r2SCAN+rVV10 predicts that a shorted capacitor of polar (Pca21) Hf0.5Zr0.5O2 (001) between W(001) electrodes (8 cation planes thick, ordered alloy, bcc W strained to fit the film, abrupt single-domain model, polarization counted from cubic fluorite, at the interface that the polarization points toward) (remark: not checked against measurements; the electrode is strained by up to 5.2%) has a density of atomic contacts across the interface between film-side O and electrode-side W of 9.5 per nm², a shortest contact distance between film O and electrode W atoms of 2.04 Å, a mean interfacial bond length between film O and electrode W of 2.18 Å, a density of atomic contacts across the interface between film-side Zr and electrode-side W of 17.0 per nm², a shortest contact distance between film Zr and electrode W atoms of 2.79 Å and a mean interfacial bond length between film Zr and electrode W of 3.37 Å.